First-principles data

Task: estimate the DFT (r2SCAN) result for HfMoO4 in P21.
Answer: mean bond length between the Mo site and its 7 nearest neighbours 2.091 angstrom